First-principles data

At the r2SCAN+rVV10 level, a C atom (in C2H6AlO3; bonded to 2 H, O and Al) of the adsorbed product of the step O-AlMe2* + O3 → O-AlMe(CH2-OOOH)* (earlier: AlMe3 monomer binds at O-H and loses Me as CH4) on (101) face of alpha-cristobalite SiO₂ carrying 4.9 hydroxyls per square nanometre as single silanols (adsorbate coverage of 0.61 per nm²) (remark: the product may have lower forms) shows a d(C–H) of 1.10 Å, a d(C–O) of 1.46 Å, a d(C–Al) of 2.00 Å and a perpendicular height above the outermost heavy atom of the adsorbate-free substrate of 2.3 Å.
At the LDA on PBEsol geometries level, randomly placed interstitial O atoms in CoAl (Pm-3m) (2.8 per 100 lattice sites) (remark: the interstitials may not be on their most stable site) shows a DOS at EF of 0.40 states/(eV atom).
According to HISS, N on O's site in amorphous InGaZnO4 of low density (5.24 g/cm³) (at an O site originally bonded to Ga at 1.91 Å, Zn at 1.95 Å, In at 2.17 Å, Fermi level at the conduction band minimum, against ½N2 and ½O2) (remark: a learned potential made the glass; not checked against measurements, and a related check on crystals missed; one site in one model) has an E_form, charge state +1 of 6.86 eV and an E_form, charge state -1 of 3.14 eV.
At the LDA level, wurtzite AlN with Lu on 4.17% of the cation sites (stress-free, one quasi-random Al46Lu2N48 cell) (remark: not checked against measurements) shows an a-axis lattice parameter of 3.113 Å and a c-axis lattice constant of 4.965 Å.
According to HSE06 on r2SCAN geometries, a Zn atom (bonded to 4 O at 1.96 to 2.02 Å) in amorphous gallium zinc oxide with an atomic Ga:Zn ratio of 1:5 (melt-quench model no. 1, without defects) (remark: such values missed their lab check; a learned potential made the glass) has a C_Q (e²qQ/h) of ⁶⁷Zn of 16.9 MHz.
According to RPBE on rescaled r2SCAN geometries, a free-standing [111] nanowire (d = 1.58 nm) of Al (Fm3̄m, cubic) (85-atom repeat unit) (remark: this method missed its lab check on elements' work functions) has a work function Φ of 3.94 eV.
At the RPBE level, tungsten at the zirconium position (WZr) in ZrAl₃ (I4/mmm, tetragonal) (D0₂₃ structure) (remark: not checked against measurements) shows a defect formation energy relative to the lowest-energy W site at the Al-rich limit where a native defect becomes spontaneous of 0.00 eV, a defect formation energy relative to the lowest-energy W site at the Zr-rich limit where a native defect becomes spontaneous of 1.10 eV and a relative formation energy of W (most stable site = 0) at chemical potentials midway between the two limits of 0.00 eV.
According to CCSD(T) with measured sublimation enthalpies and rev-vdW-DF2's formation energy of the solid, the reaction 5 Ni(CH2CHCH2)2(g) + 3/2 [AlCl3]2(g) → Ni5Al3(s) + 11/2 C2H4(g) + 19/2 C2H2(g) + 9 HCl(g) has a reaction enthalpy ΔH at T = 298 K of 23.50 eV.
According to r²SCAN, an O atom (bonded to 1 In, 1 Ga and 1 Zn; 3.55 Å from the defect) at an O vacancy (charge 0; the missing O was bonded to 2 In and 1 Ga; nearest metals Ga at 1.4 Å, In at 1.8 Å, In at 2.3 Å, Zn at 2.7 Å and Zn at 3.4 Å) in amorphous In-Ga-Zn oxide (In:Ga:Zn = 4:2:3) (remark: not checked against measurements; a learned potential made the glass; with the core hole its sign may differ) has an initial-state oxygen 1s core-electron binding energy minus its mean value in the film without defects of 0.12 eV and an initial-state chemical shift of the O 1s XPS binding energy from the same atom's defect-free value of -0.03 eV.
At the B2GP-PLYP-D3(BJ)//ωB97X-D3(BJ) level, the gas-phase dissociative ionization e⁻ + Hhfac → hfac⁺ (rearranged) + H + 2 e⁻ (parent molecule: hexafluoroacetylacetone (enol), hfac: the neutral radical of the hexafluoroacetylacetonato ligand) (remark: this method's mean absolute error is over its lab check's limit) shows a 0 K thermochemical threshold energy of 14.22 eV.
At the r2SCAN-D4/SMD//B3LYP-D4 with no outer waters and a literature proton hydration energy level, H⁺ release from aqueous [Ni(NO₃)(H₂O)₅]⁺ to form dissolved [Ni(NO₃)(OH)(H₂O)₄] (ligand, in any protonation state: nitrate) (remark: the same calculation in ωB97M-V/SMD missed its lab check; the method's mean absolute error on like measurements is 4.0 log units) shows a pKa value at 25 °C of 12.3.
According to ωB97M-V/C-PCM//B3LYP-D4, the aqueous Si–Ge oxidation reaction between H₂O₂ and the SiH(OH)₂–GeH₃ molecular cluster model of SiGe (3 additional explicit water molecules, 1 M etchant, stepwise oxidation) (remark: this method missed its lab check) has a Gibbs free energy of association of the separated reactants into the reactant complex at 25 °C of 20.6 kJ mol⁻¹, a ΔG of the first intermediate (adduct) vs. separated reactants at 25 °C of 81.1 kJ mol⁻¹, a Gibbs free energy change from the separated reactants to the second intermediate, an adduct, at 25 °C of 46.4 kJ mol⁻¹, a Gibbs energy of the third transition state relative to the separated reactants (Ge-O forms, Si-Ge breaks, O-O breaks and H transfer, 25 °C) of 89.3 kJ/mol and a relative Gibbs energy of the post-reaction complex (25 °C, separated reactants as zero) of -458.6 kJ mol⁻¹.